First-principles data

| Crystal | System | Method | Remark | log10 of the net rate per site in s⁻¹ at 150 °C, ignoring competing reactions | log10 of the net rate per site in s⁻¹ at 250 °C, ignoring competing reactions | log10 of the net rate per site in s⁻¹ at 350 °C, ignoring competing reactions |
|---|---|---|---|---|---|---|
| amorphous SiO2 with 4.1 OH per nm² | reaction Ru(tmm)(CO)3 → Ru(tmm)(CO)2* + CO (Ru(tmm)(CO)3 = tricarbonyl(trimethylenemethane)ruthenium) at a full inhibitor layer of pivalic acid (bound by tBuCOOH + OH* → C5H9O2* + H2O; 2.8 per nm²), 1.45 nm² cell, gas at 10 Pa | transition-state theory on rev-vdW-DF2//r2SCAN+rVV10 | not checked against measurements; one patch of a glass that a learned potential made; the slab has a lower form; with estimated vibrations | -28.2 | -23.1 | -19.7 |